First-principles data

* Mg2Co2Pb (space group P4/mbm): PBEsol+SOC density of states within about 0.2 eV of the Fermi level 0.775 states/eV per atom, largest spin moment on one atom 0.580 μB, largest orbital moment on one atom, in size 0.036 μB
* CuAuSn$_8$ (space group C222, #21): optB86b-vdW (remark: doubtful) density of states within about 0.2 eV of the Fermi level 0.455 states/eV per atom